According to PBEsol, AlGaS2Te (space group Imm2) has a theoretical widest band gap in the vicinity of the Fermi level of 1.891 eV and a theoretical E_LUMO − E_HOMO of 1.891 eV.